Ta5Re6Si [Cmmm] by N12 → atomic volume 15.5 Å³/atom
B2Al3In3Sb4As4 [C2, #5] by r2SCAN meta-GGA → atomic volume 25.2 Å³/atom
Pt2K2RbCsTe4 [C2, #5] by SOGGA11 → atomic volume 41.6 Å³/atom
Lu2S3O [Cm, #8] by r2SCAN meta-GGA → atomic volume 19.8 Å³/atom
BaSr5In2Ga2Sn4 [C2] by r2SCAN meta-GGA → atomic volume 33.4 Å³/atom
Co2Fe2SiGe [Pmn2_1, #31] by r2SCAN meta-GGA → atomic volume 11.6 Å³/atom
InCuSc [P6_3/mmc, #194] by DFT (PBEsol) → atomic volume 18.1 Å³/atom
Ga3N2P [Imm2, #44] by r2SCAN meta-GGA → atomic volume 13.9 Å³/atom
Ti2Hf2Mg4P3N5 [P1, #1] by DFT (PBEsol) → atomic volume 14.3 Å³/atom
AgAuZr6 [I4/mmm, #139] by r2SCAN meta-GGA → atomic volume 21.6 Å³/atom
InCu2Ca [Pmma, #51] by r2SCAN+D4 → atomic volume 18.8 Å³/atom
MnCoPtAl [F-43m] by SevenNet-0 (machine-learned potential) → atomic volume 13.5 Å³/atom